DFT results

r2SCAN shifted to the HSE06 gap predicts that PbBiSbO6 (P-31c) has a refractive index for 589 nm light polarised normal to the c axis of 2.36 and a c-axis refractive index at 589 nm of 2.33.
r2SCAN+rVV10 shifted to the HSE06 gap gives O8ScTe2V (#14) a nb(589 nm) of 2.15, a RI at 589 nm (41° from the c axis) of 2.17 and an index of refraction at 589 nm along a principal axis tilted 19° from a of 2.28.
r2SCAN+U shifted to the HSE06 gap predicts that Mn4O12P3Rb (#58) has a refractive index along the a axis at 589 nm of 1.67, a nb(589 nm) of 1.66 and a c-axis refractive index at 589 nm of 1.67.
r2SCAN+U shifted to the HSE06 gap predicts that ZnCrSnF6 (Cc) has an index of refraction at 589 nm along a principal axis tilted 42° from a of 1.62, a RI at 589 nm (37° from the c axis) of 1.63 and a nb(589 nm) of 1.64.
r2SCAN shifted to the HSE06 gap predicts that K2MgMo2O8·2H2O (#2) has an index of refraction at 589 nm along a principal axis tilted 4° from a of 1.78, a RI at 589 nm (35° from the c axis) of 1.79 and an index of refraction at 24° to the b-axis for a wavelength of 589 nm of 1.82.
r2SCAN+U+rVV10 shifted to the HSE06 gap gives Br6HgNi2 (#162) a refractive index for 589 nm light polarised normal to the c axis of 2.25 and a c-axis refractive index at 589 nm of 2.15.
r2SCAN shifted to the HSE06 gap predicts that RhPTe (Pbca) has a refractive index along the a axis at 589 nm of 5.29, a nb(589 nm) of 5.39 and a c-axis refractive index at 589 nm of 5.36.
r2SCAN+rVV10 shifted to the HSE06 gap predicts that RbAgHfTe3 (P21/m) has a nb(589 nm) of 3.00, an index of refraction at 589 nm along a principal axis tilted 16° from a of 3.00 and a RI at 589 nm (37° from the c axis) of 3.62.
r2SCAN shifted to the HSE06 gap gives ZnSeO3 (Pnma) a refractive index along the a axis at 589 nm of 1.97, a nb(589 nm) of 2.13 and a c-axis refractive index at 589 nm of 2.11.
r2SCAN+rVV10 shifted to the HSE06 gap gives C14H14O6 (#2) an index of refraction at 43° to the b-axis for a wavelength of 589 nm of 1.59, an index of refraction at 589 nm along a principal axis tilted 42° from a of 1.90 and a RI at 589 nm (45° from the c axis) of 2.22.
r2SCAN+U shifted to the HSE06 gap predicts that TlCoF5 (C2/c) has a c-axis refractive index at 589 nm of 1.65, a nb(589 nm) of 1.69 and a refractive index along a* (λ = 589 nm) of 1.85.
r2SCAN+rVV10 shifted to the HSE06 gap predicts that SrMgAsI (R-3m) has a refractive index for 589 nm light polarised normal to the c axis of 2.54 and a c-axis refractive index at 589 nm of 2.49.
r2SCAN shifted to the HSE06 gap predicts that Mg2TiSnO6 (R3) has a refractive index for 589 nm light polarised normal to the c axis of 2.05 and a c-axis refractive index at 589 nm of 2.00.
r2SCAN+U shifted to the HSE06 gap gives Ca2CoIrO6 (#14) a nb(589 nm) of 2.56, a refractive index at 589 nm for light polarized almost perpendicular to the bc plane of 2.40 and a RI at 589 nm (8° from the c axis) of 2.49.
r2SCAN+rVV10 shifted to the HSE06 gap predicts that Br2CeCl6Tl3 (#10) has an index of refraction at 589 nm along a principal axis tilted 31° from a of 2.02, a nb(589 nm) of 2.32 and a RI at 589 nm (31° from the c axis) of 2.46.
r2SCAN shifted to the HSE06 gap predicts that Li2NdPmSe4 (#10) has a refractive index along a* (λ = 589 nm) of 2.62, a nb(589 nm) of 2.76 and a c-axis refractive index at 589 nm of 2.76.
r2SCAN+rVV10 shifted to the HSE06 gap gives C15H8O7S (#2) an index of refraction at 49° to the b-axis for a wavelength of 589 nm of 1.62, an index of refraction at 589 nm along a principal axis tilted 40° from a of 2.26 and a RI at 589 nm (39° from the c axis) of 2.83.
r2SCAN+rVV10 shifted to the HSE06 gap predicts that ordered Cs1.5Li0.5PaSe3 (#12) has an index of refraction at 589 nm for light polarized perpendicular to the ab-plane of 2.23, a nb(589 nm) of 2.30 and a refractive index along the a axis at 589 nm of 2.30.
r2SCAN+U+rVV10 shifted to the HSE06 gap predicts that AsCoO4 (#12) has a refractive index along a* (λ = 589 nm) of 1.91, a nb(589 nm) of 2.26 and a c-axis refractive index at 589 nm of 2.30.
r2SCAN shifted to the HSE06 gap predicts that BaLa2O5Zn (#140) has a refractive index for 589 nm light polarised normal to the c axis of 2.08 and a c-axis refractive index at 589 nm of 2.06.
r2SCAN shifted to the HSE06 gap gives FrSm(SeO4)2 (P-3) a refractive index for 589 nm light polarised normal to the c axis of 1.63 and a c-axis refractive index at 589 nm of 1.65.
r2SCAN+U+rVV10 shifted to the HSE06 gap predicts that KMoCl6 (C2/c) has a nb(589 nm) of 2.45, a RI at 589 nm (26° from the c axis) of 2.49 and an index of refraction at 589 nm along a principal axis tilted 32° from a of 2.78.
r2SCAN+rVV10 shifted to the HSE06 gap predicts that Th(NO3)2(OH)2·2H2O (C2/c) has a 589 nm index of refraction with vibration direction nearly normal to (001) of 1.60, a nb(589 nm) of 1.77 and an index of refraction at 589 nm along a principal axis tilted 4° from a of 1.79.
r2SCAN+rVV10 shifted to the HSE06 gap gives AgBeBr4Rb (#11) an index of refraction at 589 nm along a principal axis tilted 54° from a of 1.86, a nb(589 nm) of 1.86 and a RI at 589 nm (35° from the c axis) of 1.90.
r2SCAN shifted to the HSE06 gap predicts that LiNaO2Pd (#44) has a refractive index along the a axis at 589 nm of 2.22, a nb(589 nm) of 1.96 and a c-axis refractive index at 589 nm of 2.13.
r2SCAN+U shifted to the HSE06 gap gives AgCr(SeO3)2 (Pna21) a refractive index along the a axis at 589 nm of 2.00, a nb(589 nm) of 2.09 and a c-axis refractive index at 589 nm of 2.05.
r2SCAN+rVV10 shifted to the HSE06 gap gives NaGaBr4 (sodium tetrabromogallate) (#62) a refractive index along the a axis at 589 nm of 1.83, a nb(589 nm) of 1.81 and a c-axis refractive index at 589 nm of 1.82.
r2SCAN shifted to the HSE06 gap gives Bi3I2NaO4 (#38) a refractive index along the a axis at 589 nm of 2.58, a nb(589 nm) of 2.59 and a c-axis refractive index at 589 nm of 2.41.
r2SCAN shifted to the HSE06 gap gives NaBC4O8 (Cmcm) a refractive index along the a axis at 589 nm of 1.51, a nb(589 nm) of 1.76 and a c-axis refractive index at 589 nm of 1.48.
r2SCAN shifted to the HSE06 gap+SOC gives PbHg2S2I2 (P4/mbm) a refractive index for 589 nm light polarised normal to the c axis of 3.17 and a c-axis refractive index at 589 nm of 3.12.
r2SCAN+U shifted to the HSE06 gap gives F4NiZn (#65) a refractive index along the a axis at 589 nm of 1.53, a nb(589 nm) of 1.54 and a c-axis refractive index at 589 nm of 1.56.
r2SCAN+U+rVV10 shifted to the HSE06 gap gives C3H7CoNO7 (#19) a refractive index along the a axis at 589 nm of 1.60, a nb(589 nm) of 1.60 and a c-axis refractive index at 589 nm of 1.56.